First-principles data

rhombohedral Ca2TiSnO6 (R3) by GGA-PBEsol → ⟨ε_∞⟩ 4.416, directionally averaged long-wavelength refractive index 2.102, refractive index difference n_e − n_o -0.188
cubic ordered AgBr0.25Cl0.75 (Pm-3m) by GGA-PBEsol → ⟨ε_∞⟩ 5.707, directionally averaged long-wavelength refractive index 2.389, refractive index difference n_e − n_o 0.000